We ran transition-state theory on rev-vdW-DF2//r2SCAN+rVV10 (no better than guessing on published processes) on the initial uptake of (cyclopentadienyl)tris(dimethylamido)hafnium after the inhibitor thiophene (100 Pa; a full layer wherever it stays) on clean Ru(0001) vs. amorphous HfO2 with 6.7 OH/nm² (under 10 Pa of precursor) (remark: this method missed its lab check on sticking probabilities; first steps on ideal surfaces, not a film's selectivity; one patch of a glass that a learned potential made; this approach missed its lab check on selectivity; uptake on Ru(0001) is rough) and found that its log10 of the relative uptake rate on Ru(0001) versus HfO2 at 150 °C is -8.7, its log10 of the relative uptake rate on Ru(0001) versus HfO2 at 250 °C is -9.1 and its log10 of the relative uptake rate on Ru(0001) versus HfO2 at 350 °C is -9.1.